DFT results

magnetoplumbite-type calcium hexaluminate by DFT-r2SCAN -> percentage change in lattice constant a for a volume change of 1% 0.29, percentage lattice strain Δc/c at 1% volume dilatation 0.43
Y2Co17 (space group R-3m) by DFT-r2SCAN (remark: In frozen waves, with the same functional and other k-points, the mode nearest to the one at 24 cm⁻¹ lies at 50, so that frequency is doubtful) -> percentage change in lattice constant a for a volume change of 1% 0.33, percentage lattice strain Δc/c at 1% volume dilatation 0.35
α-MgPd3 (space group I4/mmm) by DFT-r2SCAN -> percentage change in lattice constant a for a volume change of 1% 0.33, percentage lattice strain Δc/c at 1% volume dilatation 0.35
CaHfV2O8 (space group I-4m2) by DFT-r2SCAN -> percentage change in lattice constant a for a volume change of 1% 0.40, percentage lattice strain Δc/c at 1% volume dilatation 0.21
monoclinic barium diazenide (space group C2/c, No. 15) by DFT-r2SCAN -> percentage change in lattice constant a for a volume change of 1% 0.35, percent change in lattice parameter b per 1% change in volume 0.32, percentage lattice strain Δc/c at 1% volume dilatation 0.35
orthorhombic Sr2AuN (space group Cmcm, No. 63) by DFT-r2SCAN -> percentage change in lattice constant a for a volume change of 1% 0.38, percent change in lattice parameter b per 1% change in volume 0.32, percentage lattice strain Δc/c at 1% volume dilatation 0.30
tetragonal niobium(IV) fluoride (space group I4/mmm, No. 139) by r2SCAN+rVV10 -> percentage change in lattice constant a for a volume change of 1% 0.10, percentage lattice strain Δc/c at 1% volume dilatation 0.81
tetragonal HfGa2 (space group I41/amd, No. 141) by DFT-r2SCAN -> percentage change in lattice constant a for a volume change of 1% 0.31, percentage lattice strain Δc/c at 1% volume dilatation 0.37